{"formula": "WRu₃", "sg": "P6₃/mmc", "case": "(0001)-oriented surface", "xc": "PET-MAD, on structures that it relaxed and DFT didn't", "remark": "on (0001), next to Ru and W", "MLIP energy of adjacent coadsorbed H₂ fragments (MLIP-relaxed structures) [eV]": -0.96}
{"formula": "Fe₂Ni₃", "sg": "C2/m", "case": "(11-2)-oriented surface", "xc": "PET-MAD, on structures that it relaxed and DFT didn't", "remark": "on (11−2), next to Fe and Ni", "MLIP energy of adjacent coadsorbed H₂ fragments (MLIP-relaxed structures) [eV]": -1.61}
{"formula": "Ni4InSb", "sg": "Cmcm", "case": "(010) surface", "xc": "PET-MAD, on structures that it relaxed and DFT didn't", "remark": "on (010), next to Ni", "MLIP energy of adjacent coadsorbed H₂ fragments (MLIP-relaxed structures) [eV]": -0.27}
{"formula": "CeTc₄P₂", "sg": "P4₂/mnm", "case": "(110)-oriented surface", "xc": "PET-MAD, on structures that it relaxed and DFT didn't", "remark": "on the Tc side of (110), next to Tc", "MLIP energy of adjacent coadsorbed H₂ fragments (MLIP-relaxed structures) [eV]": -1.56}
{"formula": "La₃Ni₄Si₄", "sg": "Immm", "case": "(114)-oriented surface", "xc": "PET-MAD, on structures that it relaxed and DFT didn't", "remark": "on (114), next to La, Ni and Si", "MLIP energy of adjacent coadsorbed H₂ fragments (MLIP-relaxed structures) [eV]": -1.13}
{"formula": "UNiRu₂", "sg": "P4/mmm", "case": "(111)-oriented surface", "xc": "PET-MAD, on structures that it relaxed and DFT didn't", "remark": "on (111), next to Ni and Ru", "MLIP energy of adjacent coadsorbed H₂ fragments (MLIP-relaxed structures) [eV]": -1.63}